Calculated properties

- intermetallic PdZn₇ (space group Fm-3m, cubic), neutral interstitial O atom (Oᵢ), 32-atom simulation cell: HSEsol average DOS within approximately ±0.4 eV of the Fermi level 0.197 states/eV per atom
- intermetallic YCoIr₄ (space group Cmmm, orthorhombic): PBEsol volumetric mass density 15.80 g cm⁻³, ⟨d_NN⟩ 2.569 angstrom, unit-cell edge length a 5.287 angstrom, lattice constant b 8.664 angstrom, lattice parameter c 4.207 angstrom, Co–neighbour distance averaged over the 6 closest atoms 2.490 angstrom
- In₄NP₃(11-20) surface (space group P3m1, trigonal), 10.0 Å thick film: r2SCAN+D3(BJ) IP 5.4 eV
- SrCaNI (space group P-6m2): r2SCAN unit-cell edge length a 3.906 angstrom, lattice parameter c 15.03 angstrom
- Cs₂IrPdO₆ (cesium iridium palladium oxide) (space group P-3m1, trigonal), neutral O monovacancy (V_O), 30-atom simulation cell: r2SCAN (remark: not the ground state) average outward relaxation of the first-neighbor shell around the defect -0.012 angstrom, maximum atomic displacement in the host lattice 0.469 angstrom
- LiBC4N4 (space group #215), Zn substituting for B, 1 in 4: r2SCAN+rVV10 ΔE_sub 4.9 eV
- Hf₆CN₂ (space group P-31m, trigonal), neutral interstitial H atom (Hᵢ), pure-element reservoirs, 27-atom supercell: HSE06 (remark: doubtful: it includes the strain energy of another functional's geometry) E_f -1.2 eV
- Pt9Pd2Au (space group P4/mmm), neutral Pd-on-Pt antisite (site 2 of 4), 24-atom cell, from the pure elements: PET-OMAD-S (machine-learned potential) E_f 0.0 eV
- intermetallic Co₂NiCu₂ (space group I4mm, tetragonal): MACE-MPA-0 (machine-learned potential) lowest q = 0 optical phonon frequency ν_opt (minus sign if imaginary) 107.8 cm^-1
- Pd3Ag2Sn (space group P2/m): PBEsol θ_D from elastic constants 237.0 K
- copper tetraiodomercurate (space group P-42m, tetragonal), In-for-Hg substitution (In_Hg), substitution level 1/4: HSE06 (remark: doubtful: it includes the strain energy of another functional's geometry) ΔE_sub 0.2 eV
- GdTe3 (space group Cmcm), sheet, 2 layers: HSE03 maximum local spin moment 7.098 Bohr magnetons